DFT results

Compound; Space group; System; Method; ⟨δ⟩ relative to CaSnO₃ or SnO₂ [mm/s]
La2Ir4ZnSn3; P-4m2; 119Sn Mössbauer spectrum; r²SCAN; 1.53
intermetallic ScNbNi₂Sn₂; R3m; 119Sn Mössbauer spectroscopy; r²SCAN; 1.53
intermetallic LaPtCuSn₂; P4/nmm; 119Sn Mössbauer spectroscopy; r²SCAN; 1.65
intermetallic LaNiPtSn₂; P2₁/m; 119Sn Mössbauer spectroscopy; r²SCAN; 1.65